First-principles data

compound  space group  theory  remark  E_form [eV atom⁻¹]
Co8 Fe2 Ta1 W1  P-4m2, #115  DFT-r2SCAN  doubtful  0.02
Al4 Cd1 Ir4 Mg3 Rh4  P-43m, #215  SevenNet-0 (machine-learned potential)  -  -0.70
Co3 Ir4  I4/mmm, #139  MACE-MPA-0 (machine-learned potential)  -  0.05
Br1 C1 Ca2 I1 N1 P1  Pm, #6  DFT-r2SCAN  -  -1.28